reaction of Ru(acac)3* with O* on Ru(0001) to give Ru(CH3C(O)CHC(CH2)O)(acac)2* and OH*, acac: acetylacetonate | rev-vdW-DF2 (remark: the barrier may be too low, as DFT didn't follow the whole path) | C-H bond length in the transition state (breaking bond): 1.44 Å | transition-state H–O distance for the bond being formed: 1.16 Å | magnitude of the imaginary vibrational wavenumber at the saddle point, slab kept rigid: 1005 cm⁻¹ | Bader charge on the adsorbate in the transition state (net): -1.75 e | zero-point vibrational energy correction to the forward reaction barrier: -0.13 eV
CHCHCHCHCH(ads) → CHCHCHCHC(ads) + H(ads) on the Rh(111) surface | rev-vdW-DF2 | C-H bond length in the transition state (breaking bond): 1.57 Å | magnitude of the imaginary vibrational wavenumber at the saddle point, slab kept rigid: 776 cm⁻¹ | Bader charge on the adsorbate in the transition state (net): -0.45 e | zero-point vibrational energy correction to the forward reaction barrier: -0.12 eV
MoO2(C2H5)Cl(ads) → MoO2(C2H4)Cl(ads) + H(ads) on the Mo(110) surface | rev-vdW-DF2 | C-H bond length in the transition state (breaking bond): 1.48 Å | magnitude of the imaginary vibrational wavenumber at the saddle point, slab kept rigid: 745 cm⁻¹ | Bader charge on the adsorbate in the transition state (net): -2.53 e | zero-point vibrational energy correction to the forward reaction barrier: -0.12 eV
the reaction cyclo[C(O)CHCHCHCHCHCHCH]* → cyclo[C(O)CCHCHCHCHCHCH]* + H* on Cu(111) | rev-vdW-DF2 | C-H bond length in the transition state (breaking bond): 1.79 Å | magnitude of the imaginary vibrational wavenumber at the saddle point, slab kept rigid: 989 cm⁻¹ | Bader charge on the adsorbate in the transition state (net): -1.02 e | zero-point vibrational energy correction to the forward reaction barrier: -0.19 eV
reaction Ir(EtCp)(cod)* → Ir(cyclo[C(CHCH3)CHCHCHCH])(cod)* + H* on Ir(111) precovered with 3.7 NH per nm², 1.61 nm² cell, cod: 1,5-cyclooctadiene | rev-vdW-DF2 (remark: the search may have missed a lower arrangement of the layer) | C-H bond length in the transition state (breaking bond): 1.46 Å | magnitude of the imaginary vibrational wavenumber at the saddle point, slab kept rigid: 845 cm⁻¹ | Bader charge on the adsorbate in the transition state (net): 0.14 e | zero-point vibrational energy correction to the forward reaction barrier: -0.20 eV